DFT results

Calculations on single Zr atom on unsupported 1H-phase MoS2 monolayer with one substitutional O at an upper-face S site with rev-vdW-DF2 on r²SCAN+rVV10 geometries (remark: not checked against measurements; from below, a trap on the path costs more to leave; assumes that the spin changes freely) yield a permeation barrier through the sheet from the upper side, relative to the adsorption site where the atom lands of 3.06 eV and a through-sheet diffusion barrier from below, starting at the landing site of 1.69 eV.

With r²SCAN+rVV10, we obtain for one Ti atom on free-standing graphene with a divacancy (remark: not checked against measurements; leaving the opening costs more) a through-plane migration barrier across the sheet from the landing site of 1.25 eV.

Calculations on single Ta atom on freestanding pristine monolayer NbS2 in the 1H phase with RPBE on rev-vdW-DF2 geometries (remark: not checked against measurements) yield a through-plane migration barrier across the sheet from the landing site of 2.00 eV.

With RPBE on r²SCAN+rVV10 geometries, we obtain for one Nb atom on free-standing monolayer 1H-MoS2 with one S vacancy in the upper face (remark: not checked against measurements; from below, a trap on the path costs more to leave) a permeation barrier through the sheet from the upper side, relative to the adsorption site where the atom lands of 4.22 eV and a through-sheet diffusion barrier from below, starting at the landing site of 1.76 eV.

With r²SCAN+rVV10, we obtain for single Zn adatom on freestanding single-layer h-BN with an B-centred tetravacancy (central B and its three neighbours removed) (remark: not checked against measurements) a through-plane migration barrier across the sheet from the landing site of 1.85 eV.

With r²SCAN+rVV10, we obtain for an isolated Ru atom on suspended single-layer h-BN containing a V_B, strained 4% biaxially in tension (remark: not checked against measurements; leaving the opening costs more) a through-plane migration barrier across the sheet from the landing site of 1.05 eV.

With rev-vdW-DF2 on r²SCAN+rVV10 geometries, we obtain for a lone molybdenum (Mo) atom on free-standing pristine monolayer h-BN, lattice stretched 4% in both in-plane directions (remark: not checked against measurements; assumes that the spin changes freely) a through-plane migration barrier across the sheet from the landing site of 3.76 eV.

With RPBE on r²SCAN+rVV10 geometries, we obtain for one Y atom on substrate-free monolayer 1H-MoS2 with one vacant Mo site (remark: not checked against measurements; a trap on the path costs more to leave; leaving the opening costs more) a through-plane migration barrier across the sheet from the landing site of 0.14 eV.